Simulation summary

crystal & system & method & remark & result \\
\hline
wurtzite GaN with Zn on 25% of the cation sites and Sn on 25% of the cation sites & stress-free, one quasi-random Ga24Zn12Sn12N48 cell, lowest unconstrained path found for polarization reversal in 48 formula units & GGA-PBEsol & not checked against measurements & polarization reversal barrier 98.6 meV per formula unit \\
polar orthorhombic (Pca21) Hf0.5Zr0.5O2 with uncompensated vacancies on 1.56% of the O sites & (111) film at 0% biaxial strain, one quasi-random Hf16Zr16O63 cell, uniform polarization reversal with the polar and spacer layers swapping roles & r²SCAN & not checked against measurements & polarization reversal barrier 59.9 meV per formula unit; end-point energy difference of the switching path (final minus initial) at fixed dopant arrangement 8.2 meV per formula unit; Ps = ΔP/2 along the c axis 52.1 μC cm⁻² \\
polar orthorhombic (Pca21) ZrO2 with Al on 3.12% of the cation sites and H on 1.56% of the anion sites & stress-free, one quasi-random Zr31AlO63H cell, uniform polarization reversal with oxygen crossing the cation planes, through Pbcm & HSE06 on r²SCAN+rVV10 geometries & not checked against measurements & polarization reversal barrier 162.8 meV per formula unit \\
polar orthorhombic HfO₂ (space group 29) with cation-site Mg at 6.25% and compensating O vacancies on 3.12% of the O sublattice & (111) film at -2% biaxial strain, one quasi-random Hf30Mg2O62 cell, uniform polarization reversal through the tetragonal structure & HSE06 on r²SCAN+rVV10 geometries & not checked against measurements; the tetragonal structure is distorted & polarization reversal barrier 32.5 meV per formula unit \\
calcium-doped wurtzite ZnO (25% of cation sites) & (0001) film at +2% biaxial strain, one quasi-random Zn36Ca12O48 cell, lowest unconstrained path found for polarization reversal in 48 formula units & GGA-PBEsol & not checked against measurements & polarization reversal barrier 32.9 meV per formula unit \\
Sr/Mo co-substituted Pca2₁ ZrO₂ (Sr on 3.12% of cation sites, Mo on 3.12% of cation sites) & stress-free, one quasi-random Zr30SrMoO64 cell, uniform polarization reversal with the polar and spacer layers swapping roles & GGA-PBEsol & not checked against measurements & polarization reversal barrier 28.1 meV per formula unit; end-point energy difference of the switching path (final minus initial) at fixed dopant arrangement 0.7 meV per formula unit; Ps = ΔP/2 along the c axis 52.7 μC cm⁻² \\
wurtzite-structure AlN containing 16.7 at.% zinc and 16.7 at.% titanium relative to total cations & (0001) film at 0% biaxial strain, one quasi-random Al32Zn8Ti8N48 cell, lowest unconstrained path found for polarization reversal in 48 formula units & r²SCAN & not checked against measurements & polarization reversal barrier 87.7 meV per formula unit \\